Calculated properties

cubic Cr8La21C12Sb7 (space group Fm-3m, no. 225) | r²SCAN | magnitude of the spin contribution to the chromium magnetic moment in the presence of SOC: 1.18 μ_B | total spin moment (SOC included): 1.48 μB per formula unit
orthorhombic TaPuN3 (space group Pnma, no. 62) | r²SCAN | magnitude of the spin contribution to the plutonium magnetic moment in the presence of SOC: 3.43 μ_B
monoclinic UTl2SbTe4 (space group P2/m, no. 10) | r²SCAN+rVV10 | magnitude of the spin contribution to the uranium magnetic moment in the presence of SOC: 2.55 μ_B
hexagonal PbHgEu (space group P63mc, no. 186) | r²SCAN | magnitude of the spin contribution to the europium magnetic moment in the presence of SOC: 6.88 μ_B
Pa8ZrS17 (space group C2/m) | r²SCAN | magnitude of the spin contribution to the zirconium magnetic moment in the presence of SOC: 0.22 μ_B | total spin moment (SOC included): 9.10 μB per formula unit
monoclinic PaLi2Te3 (space group C2/m, no. 12) | r²SCAN+rVV10 | magnitude of the spin contribution to the protactinium magnetic moment in the presence of SOC: 0.96 μ_B
triclinic HfCu2RbCl8 (space group P-1, no. 2) | r²SCAN+U+rVV10 | magnitude of the spin contribution to the copper magnetic moment in the presence of SOC: 0.32 μ_B
tetragonal TaTiSr2O6 (space group P4/mmm, no. 123) | r²SCAN+U | magnitude of the spin contribution to the titanium magnetic moment in the presence of SOC: 0.45 μ_B